First-principles data

We ran HSE on wurtzite AlN with Ga on 12.5% of the cation sites and La on 12.5% of the cation sites (stress-free, one quasi-random Al36Ga6La6N48 cell) (remark: the same calculation in r2SCAN+rVV10 missed its lab check) and found that its optical permittivity perpendicular to c is 4.88 and its optical permittivity along c is 4.99. We ran PBEsol at r2SCAN's lattice on a lanthanum-on-aluminum substitution neighboring a carbon-on-oxygen substitution in alpha-Al2O3 (defect charge 0, C1 point symmetry) and found that its bond length C-O (at the defect) is 1.669 Å. When anatase TiO2:Al,Cl (1 Al replacing Ti, 1 Cl replacing O, 8-formula-unit cell) (relaxed to zero stress, lowest-energy configuration sampled, SG P1) is calculated with DD-PBE0 on r2SCAN+rVV10 geometries (remark: not checked against measurements), the computed band gap is 3.6 eV. When C-doped tetragonal HfO2 (P42/nmc) with 3.12% of the cation sites substituted (stress-free, Hf31CO64 SQS supercell, one configuration) is calculated with r2SCAN+rVV10 (remark: this method missed its lab check; the tetragonal cell is distorted, and is tetragonal only on average), the energy relative to the polar Pca21 phase is 53.9 meV per formula unit. We ran r2SCAN + T-matrix and Boltzmann transport on Al on C's site in C (Fd-3m) (charge +1, 2 unpaired electrons, no free-carrier scattering) (remark: this method missed its lab check on dopants that give free carriers; leaves out scattering by the defect's spin or reorientation; rough, as its spin state depends on the k-points; sensitive to a small gap between the defect's levels) and found that its threshold defect concentration (lowering the lattice thermal conductivity at 300 K by 10%) is 1.4e+18 cm⁻³ and its threshold defect concentration (lowering the lattice thermal conductivity at 300 K by 50%) is 2.2e+19 cm⁻³. We ran LAK on r2SCAN geometries on an O atom (bonded to 2 Ga and 1 Zn at 1.83 to 2.06 Å) in low-density a-InGaZnO4 model with ρ = 5.24 g·cm⁻³ (pristine structure from quench run 4) (remark: such values missed their lab check; a learned potential made the glass) and found that its quadrupole coupling C_Q of ¹⁷O is 4.14 MHz. We ran ωB97X-D3(BJ) on gaseous MoCl3Br (name: bromotrichloromolybdenum) and found that its Hirshfeld charge on the Mo atom is 0.58 e, its Hirshfeld charge on each Cl atom is -0.15 e, its Hirshfeld charge on the Br atom is -0.12 e, its Hirshfeld spin population on the Mo atom is 1.53, its Hirshfeld spin population on each Cl atom is 0.12 and its Hirshfeld spin population on the Br atom is 0.12. When the reaction Hf(NMe2)4 → C8H23HfN4* + H* (by C-H scission; Hf(NMe2)4 = tetrakis(dimethylamido)hafnium) at a full inhibitor layer of butylamine (bound by BuNH2 → C4H10N* + ½ H2; 6.1 per nm²) on bare Cu(111) (1.48 nm² cell) is calculated with optB88-vdW//r2SCAN+rVV10 (remark: not checked against measurements; a surface atom is drawn up, over an unknown barrier; from a constrained structure, not a true saddle), the transition-state energy (relative to the separated reactants) is 3.59 eV and the activation barrier (from the adsorbed state) is 4.24 eV. We ran LAK ΔSCF on r2SCAN geometries on a Zn atom (neighbours O at 1.97, 2.03, 2.03 and 2.09 Å; nearest metal In at 2.90 Å; 2.15 Å from the defect) at an O vacancy (charge +2; the missing O was bonded to 1 Ga and 3 Zn; nearest metals Ga at 2.1 Å, Zn at 2.2 Å, Zn at 2.3 Å, Zn at 2.7 Å and Zn at 3.2 Å) in amorphous In-Ga-Zn oxide (In:Ga:Zn = 2:1:2) (remark: not checked against measurements; a learned potential made the glass; includes a lasting rearrangement of the glass; without the cell's charged background, about 0.2 eV higher per unit of positive charge) and found that its core-level Zn 2p binding-energy shift (relative to its element's mean in the defect-free film) is 0.37 eV. We ran transition-state theory on rev-vdW-DF2//r2SCAN+rVV10 on the reaction toluidine → toluidine* (which only swaps a proton with the surface; toluidine = p-toluidine) on a-HfO2 (6.7 OH/nm²) (1.19 nm² supercell, gas pressure 10 Pa) (remark: this method missed its lab check on sticking probabilities; one patch of a glass that a learned potential made; other bonds change too; the product can fall back, so it assumes a further step that takes 1 s; the step only swaps a proton, and leaves the molecule whole) and found that its log10 of the net rate per site in s⁻¹, ignoring competing reactions (150 °C) is -1.1, its log10 of the net rate per site in s⁻¹, ignoring competing reactions (250 °C) is -3.1, its log10 of the net rate per site in s⁻¹, ignoring competing reactions (350 °C) is -5.0 and its log10 of the net rate per site in s⁻¹, ignoring competing reactions (450 °C) is -6.3. We ran optB88-vdW//rev-vdW-DF2 on CCHCHCO(a) → CHCHC(a) + CO(a) on the ruthenium (10-11) surface (remark: the same calculation in rev-vdW-DF2 missed its lab check) and found that its activation barrier from the adsorbed reactant is 0.84 eV. When a freestanding HfO2 membrane with (001) faces and 6 cation layers, derived from the monoclinic P21/c polymorph (2×1 cell, bare, doped with 1 Ti for Hf per 53 Å² cell, dopants in the second cation layer) is calculated with PBEsol on r2SCAN+rVV10 geometries (remark: the same calculation in r2SCAN+rVV10 missed its lab check), the segregation energy from the film's middle (negative if favorable) is -0.138 eV per Ti.